Computed values

[DFT (PBE)] GeSi4 (R3m), under uniaxial strain of +1% in the [0001] direction: lattice constant a = 3.897 Å, lattice constant c = 48.24 Å, density = 2.905 g/cm³, mean distance to the nearest neighbour = 2.385 Å, shortest distance from Ge to its first shell of neighbours = 2.404 Å, longest distance from Ge to its first shell of neighbours = 2.440 Å
[rigid-ion Morse (force field)] MgZn2O3 (P3m1), ε_biax = -2% in the (0001) plane: lowest optical phonon at the zone centre (negative if imaginary) = 50.54 cm⁻¹
[r2SCAN+rVV10] Pt3PdGe2Si2 (Pm) (remark: doubtful: it includes the strain energy of another functional's geometry): formation energy = -0.55 eV/atom
[DFT (PBE)] TiPdSi2 (Pmc2_1), under uniaxial strain of -2.4% in the [001] direction: volume = 14.9 Å³/atom
[DFT (PBE)] Pd3Fe (P4/mmm) (remark: not the ground state): density of states within about 0.4 eV of the Fermi level = 1.042 states/eV per atom, largest spin moment on one atom = 3.377 μB; vs measured: Pd3Fe (Cu3Au type, Pm-3m): ordered moment = 2.7 μB (for Fe)
[DFT-LDA] Ge2As2Te5 (P-3m1), under uniaxial strain of +1% in the [11-20] direction (remark: doubtful: the gap is so narrow that the bands may be crossed or inverted): computed band gap = 0.13 eV
[r2SCAN meta-GGA] Ga2PSb (P-4m2): formation energy = -0.30 eV/atom
[DFT (PBEsol)] Ti2NbN3 (Pmmm), sheared by +1.5% between the [001] and [010] axes: computed band gap = 0.00 eV
[DFT (PBE)] IrCuAl (F-43m): volume = 15.5 Å³/atom
[DFT (PBE)] TiNiGeSi (Pmn2_1), sheared by +6.75% between the [001] and [100] axes: computed band gap = 0.00 eV
[rev-vdW-DF2] Pb2Bi2Se5 (P-3m1), ε_biax = +2% in the (0001) plane, all other strains zero: energy relative to the unstrained cell = 6.342 meV/atom, mean in-plane stress, positive in tension = 1.902 GPa
[PET-OMAD-S (machine-learned potential)] ScYN2 (C2/m): bulk modulus = 173 GPa
[DFT (PBEsol)] InGaZnO4 (R3m), uniaxial ε_[0001] = -3.6%, ε⊥ = 0: computed band gap = 1.34 eV; vs measured: unstrained InGaZnO4 (R-3m): band gap = 3.5 eV (single crystal)
[PBE+U] K2CrMnF8 (P21/c): largest spin moment on one atom = 3.840 μB
[MACE-MPA-0 (machine-learned potential)] MnFeCo6 (P4/mmm), -2.4% uniaxial strain along [110], other dimensions held: energy relative to the unstrained cell = 5.759 meV/atom, uniaxial stress, positive in tension = -7.197 GPa
[DFT (PBEsol)] PtRh2Ni3Al6 (Pmm2), ε_biax = +1.5% in the (100) plane: longest distance from Rh to its first shell of neighbours = 3.095 Å, strain normal to the (100) plane = -1.633 %